DFT results

* Ti2Cu2O5 [C2/m]: PBEsol, on the structure from HSE06, of the electrons alone refractive index in PBEsol 2.787, birefringence in PBEsol 0.408